Computed values

Co2Ni2CuPd (space group P3m1), 1 + 1 superlattice by EAM (force field) -> Voigt–Reuss–Hill shear modulus 58.83 GPa, Young's modulus (Voigt–Reuss–Hill average) 156.6 GPa, C11 251.5 GPa, C12 114.2 GPa, C13 95.20 GPa, C33 280.4 GPa
InGaPAs (space group Pmm2), 1 + 1 superlattice by PBEsol -> Voigt–Reuss–Hill shear modulus 36.46 GPa, Young's modulus (Voigt–Reuss–Hill average) 92.78 GPa, Poisson's ratio (Voigt–Reuss–Hill average) 0.272, empirically estimated Vickers hardness 5.505 GPa, longitudinal wave velocity of the polycrystalline aggregate 4.810 km s⁻¹, vt (polycrystal) 2.690 km s⁻¹
Ga2AlInO6 (space group Cm), 1 + 1 superlattice by SevenNet-l3i5 (machine-learned potential) -> Voigt–Reuss–Hill shear modulus 60.85 GPa, Young's modulus (Voigt–Reuss–Hill average) 160.3 GPa, maximum phonon frequency at Γ (simulation cell) 710.1 cm⁻¹, Poisson's ratio (Voigt–Reuss–Hill average) 0.317, longitudinal wave velocity of the polycrystalline aggregate 6.478 km s⁻¹, vt (polycrystal) 3.353 km s⁻¹
Ti4GaSn (space group P-3m1), 2 + 2 superlattice by MACE-MPA-0 (machine-learned potential) -> Voigt–Reuss–Hill shear modulus 65.26 GPa, Young's modulus (Voigt–Reuss–Hill average) 168.4 GPa
Cu2ZnSnSe2S2 (space group C2), 1:1 superlattice by PET-MAD-S 1.6 (machine-learned potential) -> Voigt–Reuss–Hill shear modulus 27.23 GPa, Young's modulus (Voigt–Reuss–Hill average) 71.75 GPa, maximum phonon frequency at Γ (simulation cell) 298.3 cm⁻¹
AgCu3Ni2AlSn (space group Pmm2), 1:1 superlattice by SevenNet-l3i5 (machine-learned potential) -> Voigt–Reuss–Hill shear modulus 34.81 GPa, Young's modulus (Voigt–Reuss–Hill average) 95.72 GPa, maximum phonon frequency at Γ (simulation cell) 264.4 cm⁻¹, Poisson's ratio (Voigt–Reuss–Hill average) 0.375, longitudinal wave velocity of the polycrystalline aggregate 4.532 km s⁻¹, vt (polycrystal) 2.028 km s⁻¹
Ni4GaGeAl2 (space group P4/mmm), 1 + 1 superlattice by MACE-MPA-0 (machine-learned potential) (remark: doubtful: it relaxed to a cell whose proportions differ from the given one's by over 8%) -> Voigt–Reuss–Hill shear modulus 36.62 GPa, Young's modulus (Voigt–Reuss–Hill average) 102.0 GPa, C11 233.7 GPa, C12 83.54 GPa, C13 156.9 GPa, C33 173.6 GPa
SnGeSi4 (space group Pmma), 2:2 superlattice by PBEsol (remark: doubtful) -> Voigt–Reuss–Hill shear modulus 48.80 GPa, Young's modulus (Voigt–Reuss–Hill average) 121.0 GPa, Poisson's ratio (Voigt–Reuss–Hill average) 0.239, empirically estimated Vickers hardness 7.368 GPa, longitudinal wave velocity of the polycrystalline aggregate 6.182 km s⁻¹, vt (polycrystal) 3.619 km s⁻¹
SnPbSi2Ge4 (space group P3m1), 1:1 superlattice by PET-OMAD-S (machine-learned potential) -> Voigt–Reuss–Hill shear modulus 29.64 GPa, Young's modulus (Voigt–Reuss–Hill average) 75.78 GPa, C11 96.97 GPa, C12 39.33 GPa, C13 30.64 GPa, C33 118.1 GPa
HfZrNbNiSi4 (space group P1), 2:2 superlattice by PET-OMat-S (machine-learned potential) -> Voigt–Reuss–Hill shear modulus 58.62 GPa, Young's modulus (Voigt–Reuss–Hill average) 155.0 GPa, Poisson's ratio (Voigt–Reuss–Hill average) 0.322, longitudinal wave velocity of the polycrystalline aggregate 5.632 km s⁻¹, vt (polycrystal) 2.886 km s⁻¹, Debye temperature derived from elastic moduli 384.1 K
Ni3Sn2BiSb (space group Cm), 1:1 superlattice by PET-OMat-S (machine-learned potential) -> Voigt–Reuss–Hill shear modulus 36.82 GPa, Young's modulus (Voigt–Reuss–Hill average) 97.36 GPa, maximum phonon frequency at Γ (simulation cell) 223.0 cm⁻¹, Poisson's ratio (Voigt–Reuss–Hill average) 0.322, longitudinal wave velocity of the polycrystalline aggregate 3.893 km s⁻¹, vt (polycrystal) 1.994 km s⁻¹
In2GaAlSb2As2 (space group Pm), 1:1 superlattice by PET-OMat-S (machine-learned potential) -> Voigt–Reuss–Hill shear modulus 25.30 GPa, Young's modulus (Voigt–Reuss–Hill average) 64.04 GPa, maximum phonon frequency at Γ (simulation cell) 313.4 cm⁻¹
Ga6As4BiSb (space group P-4m2), 1 + 1 superlattice by MACE-MPA-0 (machine-learned potential) -> Voigt–Reuss–Hill shear modulus 24.61 GPa, Young's modulus (Voigt–Reuss–Hill average) 63.58 GPa
cubic gallium phosphide by WC -> Voigt–Reuss–Hill shear modulus 53.66 GPa, Young's modulus (Voigt–Reuss–Hill average) 132.9 GPa, C11 135.1 GPa, C12 59.27 GPa, C44 67.73 GPa, Poisson's ratio (Voigt–Reuss–Hill average) 0.238 [experimental value: shear modulus 56.5 GPa, Young's modulus 140 GPa, C11 142 GPa (293 K), C12 62.53 GPa (zincblende, single crystal, 300 K, n-type, 1-8e16 cm-3), C44 70.47 GPa (zincblende, single crystal, 300 K, n-type, 1-8e16 cm-3), Poisson's ratio 0.31 (single crystal)]
In3Ga3P2As2Sb2 (space group Pmn2_1), 2:2 superlattice by PET-MAD-S 1.6+D3(BJ) (machine-learned potential) -> Voigt–Reuss–Hill shear modulus 30.94 GPa, Young's modulus (Voigt–Reuss–Hill average) 78.97 GPa, Poisson's ratio (Voigt–Reuss–Hill average) 0.276, empirically estimated Vickers hardness 4.673 GPa, longitudinal wave velocity of the polycrystalline aggregate 4.327 km s⁻¹, vt (polycrystal) 2.407 km s⁻¹
CoNiAsP (space group P3m1), 1:1 superlattice by SevenNet-0 (machine-learned potential) -> Voigt–Reuss–Hill shear modulus 26.67 GPa, Young's modulus (Voigt–Reuss–Hill average) 75.96 GPa, maximum phonon frequency at Γ (simulation cell) 285.3 cm⁻¹, Poisson's ratio (Voigt–Reuss–Hill average) 0.424, longitudinal wave velocity of the polycrystalline aggregate 5.335 km s⁻¹, vt (polycrystal) 1.936 km s⁻¹